Computed values

At the r2SCAN+rVV10 on rev-vdW-DF2 geometries level, an ordered monolayer of the phosphonic acid C4H11O3P (R-PO(OH)2 → RPO3H* + H*, R = butyl, H* on a surface anion) on bare wurtzite ZnO(10-10) (packing density 3.98 molecules/nm², 2 per supercell) (remark: not checked against measurements; a proton has passed between the heads, so the equation gives their average form) shows a reaction energy per molecule (from the uncoated surface and the gas, negative if favourable) of -3.41 eV. According to ωB97X-D3(BJ), gaseous TiCl4(NCMe) (name: (acetonitrile)tetrachlorotitanium) has a largest Cl-Ti-N angle of 180 degrees. At the rev-vdW-DF2 level, the reaction SiH3F* → SiH2F* + H* on Si-terminated TaSi2(10-12) shows a Si-H distance in the transition state (breaking bond) of 2.07 Å, a magnitude of the transition state's imaginary frequency (rigid slab) of 520 cm-1, a net Bader charge on the adsorbate in the transition state of -0.71 e and a zero-point correction to the forward barrier of -0.06 eV. According to ωB97M-V//ωB97X-D3(BJ), gaseous Ru(allyl)Cl(CO)3 (name: (allyl)tricarbonylchlororuthenium) has a Ru 4d share of the extra electron's orbital in the rearranged anion of 41 %, a C 2p share of the extra electron's orbital in the rearranged anion of 24 %, a C 2s share of the extra electron's orbital in the rearranged anion of 13 %, a O 2p share of the extra electron's orbital in the rearranged anion of 8 %, a Cl 3p share of the extra electron's orbital in the rearranged anion of 6 % and a share of the extra electron's orbital in the rearranged anion that lies outside the free atoms' occupied shells of 7 %. At the scalar-relativistic MP2 level, an isolated pair of neutral Cr and Hf atoms (lowest electronic state found, relative to the separate atoms) (remark: not checked against measurements) shows an interaction energy (0.8 Å apart) of 350.1 eV and an interaction energy (0.9 Å apart) of 197.5 eV. At the PBE0-D3(BJ)//ωB97X-D3(BJ) level, cleavage of the C2F3–I bond in gas-phase C2F3I (parent molecule: trifluoroiodoethylene) (remark: not checked against measurements) shows a bond dissociation energy at 0 K of 2.87 eV. At the HSE06 on r2SCAN geometries level, an O atom (bonded to 3 Ga; 3.02 Å from the defect) at interstitial H (charge -1; as a hydroxyl; nearest metals In at 2.5 Å, In at 2.7 Å, Ga at 2.9 Å, In at 3.0 Å and Ga at 3.0 Å) in low-density a-InGaZnO4 (ρ = 5.53 g/cm³) (remark: such values missed their lab check; a learned potential made the glass; it may ionize in a larger cell; metals trap two of the electrons, and in HSE06 such forms are almost never as stable as charge +1) shows a quadrupole coupling C_Q of ¹⁷O of 5.27 MHz. At the harmonic transition-state theory on optB88-vdW//rev-vdW-DF2 level, the reaction Ru(Me-amd)2(CO)2* → Ru(CH3NC(CH3)NCH2)(Me-amd)(CO)2* + H* on Ru(0001) precovered with 10.1 H per nm² (1.59 nm² cell, Me-amd: N,N'-dimethylacetamidinate) (remark: the same calculation in rev-vdW-DF2 missed its lab check on clean surfaces' barriers; the search may have missed a lower arrangement of the layer; any barrier to entering the layer is left out; may be too fast, as any rise to the separated fragments isn't counted) shows a log10 of the reaction probability per collision from the gas (300 °C, if the layer doesn't block it) of 0.0. According to HSE06, 4H-carborundum (4H structure, k site of the C sublattice) has an on-site force constant of C (softest direction) of 26.1 eV/Å², an on-site force constant of C (intermediate direction) of 26.1 eV/Å² and an on-site force constant of C (stiffest direction) of 26.2 eV/Å². At the harmonic transition-state theory on RPBE//rev-vdW-DF2 level, the elementary step Al(CH3)2Cl* + ScI3* → Al(CH3)2ClI* + ScI2* on Al/Sc-terminated Al3Sc(111) (remark: only an estimate, as no saddle converged) shows a log10 of the forward rate constant in s⁻¹ (200 °C, per site at unit coverages) of -4.4, a log10 of the forward rate constant in s⁻¹ (300 °C, per site at unit coverages) of -1.6, a log10 of the forward rate constant in s⁻¹ (400 °C, per site at unit coverages) of 0.5 and a log10 of the backward rate constant in s⁻¹ (300 °C, per site at unit coverages) of 5.9. At the r²SCAN level, H in an interstitial position complexed with H in an interstitial position (H(i)–H(i)) in MgO (magnesium monoxide) [Fm-3m, #225] (charge 0, C3v symmetry, local vibrational mode: the 2nd highest of 4, a hindered rotation of H2, far from harmonic, 2-fold degenerate) (remark: the structure may be metastable in r2SCAN; the structure changed as it relaxed) shows an isotope shift of the harmonic wavenumber (D in place of H at both of the defect's H) of -469.2 cm-1 and a harmonic H/D wavenumber ratio (D in place of H at both of the defect's H) of 1.410. At the transition-state theory on ωB97M-V//PBE0-D3(BJ) level, the gas-phase reaction TiCl3(OtBu) → TiCl3(OH) + Me2C=CH2 (remark: not checked against measurements) shows a log10 of the high-pressure rate constant in s⁻¹ (200 °C) of -3.7, a log10 of the high-pressure rate constant in s⁻¹ (300 °C) of -0.7 and a log10 of the high-pressure rate constant in s⁻¹ (400 °C) of 1.5.